DFT results

With r²SCAN+D3(BJ), we obtain for ZrSn2S3Se3 (P3m1) (uniaxial [11-20] strain of +1.5%, laterally clamped) a calculated VBM–CBM gap of 0.8 eV.